According to B3LYP-D4 (PySCF, basis: jun-cc-pV(Q+d)Z), the F2(HO)Si-OSiH3 + HF + H2O reaction has a ΔE‡ of 0.158 eV and a reaction energy of -0.060 eV.

At the MP2 (Psi4) level, the departure of C2H4 from H3Si-CH2CH2F shows a ΔE‡ of 1.480 eV and a reaction energy of -0.784 eV.

At the OrbMol (a learned potential, on PBE0 structures) level, the F2(HO)Si-OH + HF + CH3OH reaction shows a ΔE‡ of -0.277 eV and a reaction energy of -0.336 eV.

According to ωB97M-V (PySCF), the departure of C2F4 from (H3C)3Si-CF2CF3 has a ΔE‡ of 2.460 eV and a reaction energy of 0.260 eV.

At the CCSD(T) at the basis limit level, the reaction HF + F2(H3C)Si–OCF3 → products shows a ΔE‡ of 1.082 eV and a reaction energy of -0.441 eV.

At the OrbMol (a learned potential, on PBE0 structures) level, the reaction of HF and CH3OH with H3Si-OCF3 shows a ΔE‡ of 0.107 eV and a reaction energy of -0.370 eV.

According to OrbMol (a learned potential, on PBE0 structures), the reaction of HF and CH3OH with H2Si in an H-capped Si4O4 ring has a ΔE‡ of -0.078 eV and a reaction energy of -0.405 eV.

According to CCSD(T) at the basis limit, CH2CHF leaving F3Si-CH2CHF2 has a ΔE‡ of 1.403 eV and a reaction energy of -0.585 eV.

At the OrbMol (a learned potential, on PBE0 structures) level, the F3Si-OSiF3 + HF + H2O reaction shows a ΔE‡ of 0.176 eV and a reaction energy of -0.178 eV.

According to MP2 (Psi4), the departure of CF2 from (H3C)(H3SiO)2Si-CF3 has a ΔE‡ of 1.516 eV and a reaction energy of 0.685 eV.

At the B3LYP-D4 (Psi4, basis: jun-cc-pV(Q+d)Z) level, the 2HF + HF2Si-OSiF3 reaction shows a ΔE‡ of 0.367 eV and a reaction energy of -0.137 eV.

At the OrbMol (a learned potential, on PBE0 structures) level, the departure of COF2 from F2(HO)Si-OCF3 shows a ΔE‡ of 1.349 eV and a reaction energy of -0.098 eV.

According to OrbMol (a learned potential, on PBE0 structures), the reaction of two HF with F3Si-OH has a ΔE‡ of 0.075 eV and a reaction energy of -0.296 eV.

According to CCSD(T) at the basis limit, COF2 leaving HF2Si-OCF3 has a ΔE‡ of 1.354 eV and a reaction energy of -0.206 eV.

According to CCSD(T) at the basis limit, CF2 inserting at F2Si in an F-capped Si2O2 ring has a ΔE‡ of 0.139 eV and a reaction energy of -1.744 eV.

According to CCSD(T) (Psi4, basis: jun-cc-pV(T+d)Z, threshold: 0.0001), the F3Si-OH + HF + CH3OH reaction has a ΔE‡ of -0.308 eV and a reaction energy of -0.275 eV.

At the OrbMol (a learned potential, on PBE0 structures) level, the departure of CF3COF from H3Si-OCF2CF3 shows a ΔE‡ of 1.423 eV and a reaction energy of -0.004 eV.

According to MP2 (Psi4), CH2O leaving (H3C)3Si-OCH2F has a ΔE‡ of 1.605 eV and a reaction energy of -0.007 eV.

At the OrbMol (a learned potential, on PBE0 structures) level, the departure of C2F4 from F3Si-CF2CF3 shows a ΔE‡ of 1.923 eV and a reaction energy of -0.089 eV.

At the B3LYP-D4 (Psi4) level, CO leaving H3Si-OCF shows a ΔE‡ of 0.531 eV and a reaction energy of -2.200 eV.

According to OrbMol (a learned potential, on PBE0 structures), the exchange between HCOF and F3Si–OCF3 has a ΔE‡ of 1.361 eV and a reaction energy of -0.379 eV.

According to MP2 (PySCF), the departure of CF2 from (HO)(H3C)(H3SiO)Si-CF3 has a ΔE‡ of 1.469 eV and a reaction energy of 0.677 eV.